{"compound": "monoclinic hafnium(IV) oxide", "space_group": "P2₁/c", "system": "defect pair of a substitutional La impurity at the Hf site and a substitutional Nb impurity at the Hf site, charge +1, spin 1/2, about C1 symmetry, nucleus: Hf with 7 O at 2.03 to 2.28 Å, 2.21 Å from the atom with the most spin", "method": "HSE06", "remark": "the isotropic part lacks core polarization", "¹⁷⁷Hf HFC principal value A_ii (lowest in magnitude) [MHz]": -0.56, "¹⁷⁷Hf principal hyperfine coupling constant (middle by magnitude) [MHz]": -0.66, "largest-magnitude principal value of the ¹⁷⁷Hf hyperfine tensor [MHz]": 7.83}